Simulation summary

With DFT-r2SCAN, we obtain for Sc4Au2O (space group I4/mmm, #139) a total spin magnetization with SOC of 0.00 μB per formula unit.
Calculations on copper tetracyanonickelate (space group Cmcm, #63) with r²SCAN+rVV10 yield a C44 of 0.6 GPa, a C55 of 1.9 GPa and a C66 of 13.4 GPa.
Calculations on Hf2PtAs (space group P2_1/m, #11) with DFT-r2SCAN yield a bare conduction-electron plasma energy Ep of 3.28 eV, a lowest of the three principal unscreened plasma energies of 2.38 eV, a lowest bulk plasmon energy of 17.60 eV, a fraction of incident sunlight absorbed by an opaque specimen of 51 %, a visible light transmittance of a 10 nm film of 31 % and a bandwidth of hyperbolic dispersion of 0.00 eV.
Calculations on La5Sn3Se (space group P6_3/mcm, #193) with DFT-r2SCAN yield a number of electrons in occupied 5d states per La atom of 2.0, a band center ε_5d − EF of occupied La states of -2.00 eV, a number of electrons in occupied 4f states per La atom of 0.1, a band center ε_4f − EF of occupied La states of -1.45 eV, a number of electrons in occupied 5s states per Sn atom of 1.4 and a band center ε_5s − EF of occupied Sn states of -6.86 eV.
Calculations on PdCr6S8 (space group R-3, #148) with r²SCAN shifted to the HSE06 gap yield a theoretical optical absorption onset relative to Eg of 0.32 eV, a photon energy at which the direct absorption coefficient reaches 10 μm⁻¹ of 0.92 eV, a linear absorption coefficient (direct transitions, 589 nm) of 29 per μm and a maximum theoretical PV efficiency for a 0.5-micrometer-thick absorber (direct absorption only) of 13.5 %.
Calculations on NiCu3 (space group P6_3/mmc, #194) with DFT-r2SCAN yield a ΔHf of 0.0 eV/atom.
With DFT-r2SCAN, we obtain for ScZrAl2 (space group Amm2, #38) a Zr quadrupolar coupling constant CQ (absolute value) of 23.7 MHz and a highest nuclear quadrupole resonance frequency of zirconium of 6.33 MHz.
With DFT-r2SCAN, we obtain for Y3Mg3Pd2Al (space group P-62m, #189) a reflectance trough wavelength of 430 nm and a reflectivity at the dip of 50 %.